Computed values

TaB (space group Cmcm), Hf substituting for Ta, 1 in 14 by HSE06 → substitutional energy 0.18 eV
AsNbSe5, tantalum substitutional on niobium (Ta_Nb) in a sheet, 1-in-4 replacement by r2SCAN+rVV10 → electronic DOS in a window of about ±0.4 eV centered on the Fermi energy 0.328 states/eV per atom
NbWSe3Te (space group P3m1) by mTASK → electronic DOS in a window of about ±0.4 eV centered on the Fermi energy 0.431 states/eV per atom
cubic perovskite BaNbO3 (space group Pm-3m), Re substituting for Nb, 1 in 8 by r²SCAN (remark: doubtful) → substitutional energy 3.75 eV